First-principles data

kesterite Ag2ZnGeSe4, interstitial hydrogen atom; r2SCAN with HSE06 band edges; transition level above valence band (+1/-1) 1.14 eV; transition level below conduction band (+1/-1) 0.12 eV
HfSiO4 (space group I41/amd, tetragonal), silicon vacancy paired with fluorine replacing oxygen; r2SCAN (remark: the host may rearrange around F_O–v_Si(0); F_O–v_Si can rearrange into a lower defect); metastable transition level above valence band (0/-1) 2.17 eV